Computed values

crystal; space group; system; functional; remark; formation energy E_f [eV]
tetragonal Y₅Si₃; #140; neutral Si vacancy defect (VSi) (10-fold site), 32-atom simulation cell, Y-rich chemical potentials; PET-OMat-S (machine-learned potential); -; 1.12
cubic NiTa₃; #223; neutral interstitial N (Nᵢ), 32-atom simulation cell, Ni-rich chemical potentials; DFT (LDA); doubtful: it includes the strain energy of another functional's geometry; -1.47
rhombohedral ZnAg₂Sr; #160; neutral interstitial H (Hᵢ), supercell size: 32 atoms, reference: pure elements; PET-OMAD-S (machine-learned potential); -; -0.31
tetragonal Al₄CoFe₂; #139; neutral Fe vacancy defect (VFe), supercell size: 28 atoms, reference: pure elements; SevenNet-l3i5 (machine-learned potential); -; 0.99